First-principles data

CaNb2O4 (space group Pbcm), self-trapped hole; r2SCAN (remark: no self-trapped carrier was found); trapping energy: 0.00 eV
Ga₂TeS₄ (space group No. 87), small electron polaron; r2SCAN+rVV10; trapping energy: 0.43 eV; level below conduction band: 1.26 eV; distortion energy: 0.83 eV; hopping barrier: 0.34 eV
Ta2RuPtSn2 (space group I-42d), self-trapped hole; r2SCAN (remark: no self-trapped carrier was found); trapping energy: 0.00 eV
chalcopyrite BeGeN₂, self-trapped hole (STH); r2SCAN (remark: no self-trapped carrier was found); trapping energy: 0.00 eV
Ga2GeSe (space group I-42d), self-trapped hole; r2SCAN (remark: no self-trapped carrier was found); trapping energy: 0.00 eV
SrY2Si3O10 (space group P-1), self-trapped electron; r2SCAN; trapping energy: 0.49 eV; level below conduction band: 1.75 eV; distortion energy: 1.26 eV
ordered In₀.₁₂₅Ga₀.₈₇₅N (space group No. 8), self-trapped hole (STH); r2SCAN (remark: no self-trapped carrier was found); trapping energy: 0.00 eV
ordered BeGe₀.₅Si₀.₅As₂ (space group No. 82), small electron polaron; r2SCAN (remark: no self-trapped carrier was found); trapping energy: 0.00 eV
kesterite silver zinc tin sulfide, small electron polaron; r2SCAN (remark: no self-trapped carrier was found); trapping energy: 0.00 eV
cotunnite-type calcium hydride, self-trapped hole (STH); r2SCAN; trapping energy: 0.31 eV; level above valence band: 2.81 eV; distortion energy: 2.50 eV
Cu₂MgSiSe₃S (space group No. 8), small electron polaron; r2SCAN (remark: no self-trapped carrier was found); trapping energy: 0.00 eV
Sr2Bi2O5 (space group P21/m), self-trapped electron; r2SCAN (remark: no self-trapped carrier was found); trapping energy: 0.00 eV
spinel zinc indate (space group No. 227), small electron polaron; r2SCAN (remark: no self-trapped carrier was found); trapping energy: 0.00 eV
SrLaSbTe (space group No. 160), self-trapped hole (STH); r2SCAN+rVV10 (remark: no self-trapped carrier was found); trapping energy: 0.00 eV
K2TeI6 (space group P21/c), self-trapped electron; r2SCAN+rVV10; trapping energy: 0.26 eV; level below conduction band: 0.94 eV; distortion energy: 0.68 eV
BiAl₂S₄ (bismuth aluminum sulfide) (space group No. 126), self-trapped hole (STH); r2SCAN; trapping energy: 0.30 eV; level above valence band: 0.93 eV; distortion energy: 0.63 eV
TbErAg2Se4 (space group Cmm2), self-trapped hole; r2SCAN (remark: no self-trapped carrier was found); trapping energy: 0.00 eV
K₃Al₂As₃ (potassium aluminum arsenide) (space group No. 11), self-trapped hole (STH); r2SCAN+rVV10 (remark: no self-trapped carrier was found); trapping energy: 0.00 eV
beta-germanium diselenide (space group No. 14), self-trapped hole (STH); r2SCAN+rVV10 (remark: no self-trapped carrier was found); trapping energy: 0.00 eV
chalcopyrite CdSnP2 (space group I-42d), self-trapped hole; r2SCAN+rVV10 (remark: no self-trapped carrier was found); trapping energy: 0.00 eV
scheelite-type CaZnF₄, self-trapped hole (STH); r2SCAN; trapping energy: 1.55 eV; level above valence band: 4.54 eV; distortion energy: 2.99 eV
LiCl·H₂O (space group No. 63), self-trapped hole (STH); r2SCAN; trapping energy: 1.30 eV; level above valence band: 3.30 eV; distortion energy: 2.00 eV; hopping barrier: 0.29 eV
C₁₈H₁₂Lu₂O₁₄ (space group No. 2), self-trapped hole (STH); r2SCAN+rVV10; trapping energy: 1.21 eV; level above valence band: 2.87 eV; distortion energy: 1.66 eV; hopping barrier: 0.70 eV
wurtzite AlSb (space group P63mc), self-trapped electron; r2SCAN+rVV10 (remark: no self-trapped carrier was found); trapping energy: 0.00 eV